Simulation summary

With RPBE, we obtain for rock-salt InN (001) (9.4-Å-thick slab) (remark: doubtful) a density of states within about 0.2 eV of the Fermi energy of 0.108 states/eV per atom. Calculations on MnFeNi₂ (100) in I4̄m2, #119 (5.3-Å-thick slab) with DFT (PBE) yield a density of states within about 0.2 eV of the Fermi energy of 1.001 states/eV per atom and a highest spin moment of any atom of 3.803 Bohr magnetons. Calculations on the (10-10) surface of IrTe2 in P-3m1 (3.4 Å film) with DFT (PBE) yield a density of states within about 0.2 eV of the Fermi energy of 1.268 states/eV per atom. Calculations on TaNbC₂ (112̄0) in P6̄m2, #187 (5.6-Å-thick slab) with DFT (PBE) yield a density of states within about 0.2 eV of the Fermi energy of 0.272 states/eV per atom. With r2SCAN+rVV10, we obtain for δ′-NbN (101̄0) (7.8-Å-thick slab) a density of states within about 0.2 eV of the Fermi energy of 0.402 states/eV per atom. With DFT (PBEsol), we obtain for the (11-20) surface of MoRu in P-6m2 (6.8 Å film) a density of states within about 0.2 eV of the Fermi energy of 1.159 states/eV per atom. With DFT (PBE), we obtain for a (001)-oriented slab of InAs (about 14 Å thick, with nitrogen in place of the outermost arsenic) a density of states within about 0.2 eV of the Fermi energy of 0.683 states/eV per atom. Calculations on the (11-20) surface of CoCuSi4 in R-3m (5.8 Å film) with DFT (PBE) yield a density of states within about 0.2 eV of the Fermi energy of 0.521 states/eV per atom. With DFT-LDA, we obtain for CaBi₂ in Cmcm, #63 a density of states within about 0.2 eV of the Fermi energy of 0.383 states/eV per atom. With PW91, we obtain for RuO₂ (110) in I4₁/amd, #141 (4.0-Å-thick slab) a density of states within about 0.2 eV of the Fermi energy of 1.343 states/eV per atom. With r2SCAN meta-GGA, we obtain for In₂PSb in R3̄m, #166 a density of states within about 0.2 eV of the Fermi energy of 0.452 states/eV per atom and a mean carrier speed at the Fermi energy of 8.059 10⁵ m/s. Calculations on W2MoSi6 in C2/m with r2SCAN meta-GGA yield a density of states within about 0.2 eV of the Fermi energy of 0.070 states/eV per atom.